Calculated properties

According to HSE06 + SOC, conduction-band electrons in Cu2MgSn3S8 (R-3m, No. 166) has an absolute Seebeck coefficient S(T = 300 K) at doping level N = 1e+18 cm⁻³ of -428 μV/K, an absolute Seebeck coefficient S(T = 300 K) at doping level N = 1e+19 cm⁻³ of -264 μV/K, an absolute Seebeck coefficient S(T = 300 K) at doping level N = 1e+20 cm⁻³ of -124 μV/K and an absolute Seebeck coefficient S(T = 300 K) at doping level N = 1e+21 cm⁻³ of -30 μV/K.